First-principles data

At the DFT (r2SCAN) level, monoclinic Nb5Ru (space group C2/m) shows an average volume per atom of 17.1 Å³/atom.
According to PET-MAD-S 1.6 (machine-learned potential), tetragonal CaPt2Sb2 (space group P4/nmm) has a ΔEf of -0.77 eV/atom.
At the hybrid DFT (HSE06) level, Ti2ON (space group P4/mmm) shows a D(E) averaged from about 0.4 eV below to about 0.4 eV above EF of 0.415 states/eV per atom.
At the LAK level, monoclinic C3Cd2 (space group C2/m) shows an onset of the high-absorption region (α ≥ 10/μm) of 2.820 eV, a R at 589 nm of 22.65 %, an index of refraction n for 589 nm light of 2.809, a k (589 nm) of 0.130, an index of refraction n for 193 nm light of 1.625 and a k (193 nm) of 1.109.